Computed values

* gaseous BMe(NH3), name: ammine(methyl)boron: binary-encounter-Bethe (BEB) theory on G0W0 levels//ωB97X-D3(BJ) (remark: this method missed its lab check) maximum total electron-impact ionization cross section 9.99 Å²
* gaseous MoF2(OH), name: difluoro(hydroxo)molybdenum: binary-encounter-Bethe (BEB) theory on G0W0 levels//ωB97X-D3(BJ) (remark: not checked against measurements) maximum total electron-impact ionization cross section 9.41 Å², electron kinetic energy at the ionisation cross-section peak (E_peak) 97 eV
* gaseous BCl2(dmae), name: dichloro(2-dimethylaminoethoxy)borane: binary-encounter-Bethe (BEB) theory on G0W0 levels//ωB97X-D3(BJ) (remark: this method missed its lab check) maximum total electron-impact ionization cross section 23.7 Å²
* gaseous GaMe2(AsH3), name: (arsine)dimethylgallium: binary-encounter-Bethe (BEB) theory on Hartree-Fock orbitals with an ωB97M-V threshold (remark: this method missed its lab check) maximum total electron-impact ionization cross section 14.8 Å²
* gaseous Mg(NH2)(OtBu), name: amido(tert-butoxo)magnesium: binary-encounter-Bethe (BEB) theory on G0W0 levels//ωB97X-D3(BJ) (remark: this method missed its lab check) maximum total electron-impact ionization cross section 19.6 Å²
* gaseous Ga(allyl), name: (allyl)gallium: binary-encounter-Bethe (BEB) theory on Hartree-Fock orbitals with an ωB97M-V threshold (remark: this method missed its lab check) maximum total electron-impact ionization cross section 11.1 Å²
* gaseous InCl3(thf), name: trichloro(tetrahydrofuran)indium: binary-encounter-Bethe (BEB) theory on G0W0 levels//ωB97X-D3(BJ) (remark: this method missed its lab check) maximum total electron-impact ionization cross section 25.9 Å²
* gaseous SnMe3I, name: iodotrimethyltin: binary-encounter-Bethe (BEB) theory on G0W0 levels//ωB97X-D3(BJ) (remark: this method missed its lab check) maximum total electron-impact ionization cross section 19.6 Å²
* gaseous PbI2, name: lead diiodide: binary-encounter-Bethe (BEB) theory on G0W0 levels//ωB97X-D3(BJ) (remark: this method missed its lab check; too low, as an outer core shell is left out) maximum total electron-impact ionization cross section 16.6 Å²
* gaseous TiOI2, name: diiodooxotitanium: binary-encounter-Bethe (BEB) theory on G0W0 levels//ωB97X-D3(BJ) (remark: not checked against measurements) maximum total electron-impact ionization cross section 15.6 Å², electron kinetic energy at the ionisation cross-section peak (E_peak) 60 eV
* gaseous SiCpCl3, name: trichloro(cyclopentadienyl)silane: binary-encounter-Bethe (BEB) theory on G0W0 levels//ωB97X-D3(BJ) (remark: this method missed its lab check) maximum total electron-impact ionization cross section 24.6 Å²
* gaseous SiMe(NEt2), name: (diethylamido)(methyl)silicon: binary-encounter-Bethe (BEB) theory on G0W0 levels//ωB97X-D3(BJ) (remark: this method missed its lab check) maximum total electron-impact ionization cross section 21.3 Å²
* gaseous MnI, name: manganese monoiodide: binary-encounter-Bethe (BEB) theory on G0W0 levels//ωB97X-D3(BJ) (remark: not checked against measurements) maximum total electron-impact ionization cross section 10.0 Å², electron kinetic energy at the ionisation cross-section peak (E_peak) 53 eV
* gaseous ZrMeF, name: fluoro(methyl)zirconium: binary-encounter-Bethe (BEB) theory on G0W0 levels//ωB97X-D3(BJ) (remark: not checked against measurements; a ground state's spin is unsure) maximum total electron-impact ionization cross section 10.4 Å², electron kinetic energy at the ionisation cross-section peak (E_peak) 70 eV
* gaseous AlCl2(OiPr), name: dichloro(isopropoxo)aluminium: binary-encounter-Bethe (BEB) theory on Hartree-Fock orbitals with an ωB97M-V threshold (remark: this method missed its lab check) maximum total electron-impact ionization cross section 17.3 Å²
* gaseous AlCl3(OH2), name: aquatrichloroaluminium: binary-encounter-Bethe (BEB) theory on G0W0 levels//ωB97X-D3(BJ) (remark: this method missed its lab check) maximum total electron-impact ionization cross section 15.2 Å²
* gaseous SnClBr, name: bromochlorotin: binary-encounter-Bethe (BEB) theory on G0W0 levels//ωB97X-D3(BJ) (remark: this method missed its lab check) maximum total electron-impact ionization cross section 12.3 Å²
* gaseous BH(OH)2, name: dihydroxyborane: binary-encounter-Bethe (BEB) theory on G0W0 levels//ωB97X-D3(BJ) (remark: this method missed its lab check) maximum total electron-impact ionization cross section 5.89 Å²
* gaseous CF2ClI, name: chlorodifluoroiodomethane: binary-encounter-Bethe (BEB) theory on G0W0 levels//ωB97X-D3(BJ) (remark: this method missed its lab check) maximum total electron-impact ionization cross section 11.8 Å²
* gaseous Re(OMe), name: methoxorhenium: binary-encounter-Bethe (BEB) theory on G0W0 levels//ωB97X-D3(BJ) (remark: not checked against measurements) maximum total electron-impact ionization cross section 12.0 Å², electron kinetic energy at the ionisation cross-section peak (E_peak) 68 eV
* gaseous SbF3, name: antimony trifluoride: binary-encounter-Bethe (BEB) theory on G0W0 levels//ωB97X-D3(BJ) (remark: this method missed its lab check) maximum total electron-impact ionization cross section 7.02 Å²
* gaseous AlMeEt, name: ethyl(methyl)aluminium: binary-encounter-Bethe (BEB) theory on Hartree-Fock orbitals with an ωB97M-V threshold (remark: this method missed its lab check) maximum total electron-impact ionization cross section 12.4 Å²
* gaseous Sn(NH2)4, name: tetraamidotin: binary-encounter-Bethe (BEB) theory on Hartree-Fock orbitals with an ωB97M-V threshold (remark: this method missed its lab check) maximum total electron-impact ionization cross section 13.9 Å²
* gaseous CoOBr2, name: dibromooxocobalt: binary-encounter-Bethe (BEB) theory on G0W0 levels//ωB97X-D3(BJ) (remark: not checked against measurements) maximum total electron-impact ionization cross section 12.4 Å², electron kinetic energy at the ionisation cross-section peak (E_peak) 78 eV
* gaseous InH3(py), name: trihydrido(pyridine)indium: binary-encounter-Bethe (BEB) theory on Hartree-Fock orbitals with an ωB97M-V threshold (remark: this method missed its lab check) maximum total electron-impact ionization cross section 16.8 Å²
* gaseous Sn(iPr)(NMe2)2, name: bis(dimethylamido)(isopropyl)tin: binary-encounter-Bethe (BEB) theory on G0W0 levels//ωB97X-D3(BJ) (remark: this method missed its lab check) maximum total electron-impact ionization cross section 31.7 Å²
* gaseous InI3, name: indium triiodide: binary-encounter-Bethe (BEB) theory on G0W0 levels//ωB97X-D3(BJ) (remark: this method missed its lab check) maximum total electron-impact ionization cross section 20.3 Å²
* gaseous YCl3(NHMe2), name: trichloro(dimethylamine)yttrium: binary-encounter-Bethe (BEB) theory on G0W0 levels//ωB97X-D3(BJ) (remark: not checked against measurements) maximum total electron-impact ionization cross section 23.1 Å², electron kinetic energy at the ionisation cross-section peak (E_peak) 70 eV
* gaseous HfCl2(OiPr), name: dichloro(isopropoxo)hafnium: binary-encounter-Bethe (BEB) theory on G0W0 levels//ωB97X-D3(BJ) (remark: not checked against measurements) maximum total electron-impact ionization cross section 21.7 Å², electron kinetic energy at the ionisation cross-section peak (E_peak) 72 eV
* gaseous Ga(tBu)2, name: bis(tert-butyl)gallium: binary-encounter-Bethe (BEB) theory on G0W0 levels//ωB97X-D3(BJ) (remark: this method missed its lab check) maximum total electron-impact ionization cross section 27.9 Å²
* gaseous Sn(NHMe)4, name: tetrakis(methylamido)tin: binary-encounter-Bethe (BEB) theory on Hartree-Fock orbitals with an ωB97M-V threshold (remark: this method missed its lab check) maximum total electron-impact ionization cross section 24.6 Å²
* gaseous W(CO)4, name: tetracarbonyltungsten: binary-encounter-Bethe (BEB) theory on G0W0 levels//ωB97X-D3(BJ) (remark: not checked against measurements) maximum total electron-impact ionization cross section 18.8 Å², electron kinetic energy at the ionisation cross-section peak (E_peak) 82 eV